Compound, System, Method, Remark, Result
N diffusion along the coincidence interface of Rh(111) with N-terminated TiN(111), "16:13 surface unit cells, twist angle 13.9°, in-plane strain in TiN of -0.4% and -0.4%", RPBE, the same calculation in r2SCAN missed its lab check; an idealized interface, barrier to interstitial diffusion of N along [-101] 1.08 eV; barrier to interstitial diffusion of N along [1-21] 1.08 eV
N diffusion along the Σ9 (114)[1-10] symmetric tilt grain boundary in bcc W, -, DFT-PBEsol, the same calculation in r2SCAN missed its lab check, barrier to interstitial diffusion of N along [1-10] 1.01 eV; barrier to interstitial diffusion of N along [22-1] 2.99 eV